crystal & space group & method & result \\
\hline
NaMoO3F & Pc & HSE06 & theoretical least direct gap 4.53 eV; density 3.85 g/cm³; energy above competing phases 64 meV/atom \\
Rb2PbF6 & P31c & HSE06 & theoretical least direct gap 5.65 eV; theoretical band gap with spin-orbit coupling 5.63 eV \\
calcium hafnium oxide & Cmcm, orthorhombic & HSE06 & theoretical least direct gap 4.88 eV \\
Rb$_4$LiGaO$_4$ & I222, orthorhombic & HSE06 & theoretical least direct gap 4.48 eV \\
stibioclaudetite (SbAsO$_3$) & P2$_1$/c, monoclinic & HSE06+D3 & theoretical least direct gap 4.56 eV; density 5.24 g/cm³; energy above competing phases -13 meV/atom \\
AgScCl$_4$ & P2/c, monoclinic & HSE06 & theoretical least direct gap 4.07 eV \\
potassium hexafluorovanadate(V) & R$\bar{3}$, rhombohedral & HSE06 & theoretical least direct gap 5.11 eV \\
K$_2$SbO(PO$_4$) & P4/nmm, tetragonal & HSE06 & theoretical least direct gap 5.01 eV \\